Computed values

Task: estimate the PBEsol on HSE06 geometries result for a complex of a cadmium-on-gallium substitution and a magnesium-on-gallium substitution (Cd(Ga)–Mg(Ga)) in wurtzite gallium(III) nitride [P6_3mc, #186] (charge 0, spin 1, about Cs symmetry, nucleus: Ga with 4 N at 1.90 to 1.95 Å, 3.98 Å from the atom with the most spin, mean of 2 alike).
Answer: CQ(⁶⁹Ga) 12.3 MHz and spin density integrated over the atom's Voronoi cell 0.000 electrons